First-principles data

Calculations on HfTiSe₂Te₂ (C2/m, no. 12) (on the lattice of HfSnSe2Te2) with r2SCAN+rVV10 (remark: doubtful: the average over energy may be far from the value at the Fermi level itself, and can even change the other way) yield a density of states within about 0.2 eV of the Fermi level of 0.283 states/eV per atom.